Relaxed structures from a DFT study of cleavage through a sheet of Rh on Ru sites in the (0001) plane of Ru (P63/mmc); 3.95 Rh per nm² or 1 per 4 primitive cells of the plane, neutral cell, cut between atomic planes 2.13 Å apart

They can include metastable forms, forms that only their symmetry keeps from distorting, and reference structures, such as a clean host or a free molecule. Many lattices were held, and may come from another functional. Learned potentials proposed many of the starting structures, and made any amorphous part.

A slab (1 Rh and 31 Ru atoms), relaxed in r2SCAN with the first 8 atoms held:
32
Lattice="5.4084 0 0 2.7042 4.6838 0 0 0 27.4" pbc="T T F"
Ru 1.354 0.78 12.641
Ru 4.058 0.78 12.641
Ru 2.706 3.122 12.641
Ru 5.41 3.122 12.641
Ru 2.706 1.561 14.771
Ru 5.41 1.561 14.771
Ru 4.058 3.903 14.771
Ru 6.762 3.903 14.771
Ru 2.704 1.562 6.337
Ru 5.411 1.562 6.337
Ru 4.058 3.903 6.338
Ru 6.762 3.902 6.337
Ru 1.354 0.78 8.382
Ru 4.058 0.78 8.384
Ru 2.706 3.123 8.382
Ru 5.409 3.123 8.382
Ru 2.707 1.56 10.516
Ru 5.409 1.56 10.516
Ru 4.058 3.903 10.52
Ru 6.762 3.904 10.516
Ru 1.354 0.783 16.893
Ru 4.058 0.78 16.89
Ru 2.704 3.121 16.893
Ru 5.412 3.121 16.893
Ru 2.713 1.557 19.021
Ru 5.402 1.557 19.021
Ru 4.058 3.903 19.031
Ru 6.762 3.912 19.021
Ru 1.354 0.789 21.065
Rh 4.058 0.78 21.123
Ru 2.698 3.118 21.065
Ru 5.417 3.118 21.065

A periodic cell of the crystal with a sheet of the guest (RhRu31), relaxed in r2SCAN:
{"group": "P-6m2", "cell": {"a": 5.408, "c": 16.984}, "sites": [["Rh", "1c", "1/3", "2/3", 0], ["Ru", "1d", "1/3", "2/3", 0.5], ["Ru", "2g", 0, 0, 0.1248], ["Ru", "2g", 0, 0, 0.3748], ["Ru", "2h", "1/3", "2/3", 0.2504], ["Ru", "3j", 0.3348, 0.1674, 0], ["Ru", "3k", 0.3336, 0.1668, 0.5], ["Ru", "6n", 0.3339, 0.1669, 0.25], ["Ru", "6n", 0.5001, 0.0003, 0.3751], ["Ru", "6n", 0.5002, 0.0004, 0.1259]]}
